Simulation summary

We ran r2SCAN on Eu2Fe2Ge2C (space group C2/m) and found that its V_zz at the Ge nucleus is 13.5 ×10²¹ V/m², its electric field gradient asymmetry η at the germanium nucleus is 0.42, its magnitude of e²qQ/h at the Ge site is 64.1 MHz, its highest-frequency Ge NQR line is 10.5 MHz, its V_zz at the C nucleus is -2.74 ×10²¹ V/m² and its electric field gradient asymmetry η at the carbon nucleus is 0.26.